{"compound": "Ca₃Sr(111) slab", "space_group": "Pm3̄m", "system": "t_film = 6.4 Å", "method": "r2SCAN meta-GGA", "mean distance to the nearest neighbour [Å]": 3.859, "distance between the film's outermost nuclei [Å]": 3.462, "shortest distance between two atoms [Å]": 3.815}
{"compound": "GeSi₂C₂Sn(010) slab", "space_group": "Cm", "system": "t_film = 5.2 Å", "method": "DFT (PBE)", "mean distance to the nearest neighbour [Å]": 1.994, "distance between the film's outermost nuclei [Å]": 4.620, "shortest distance between two atoms [Å]": 1.784}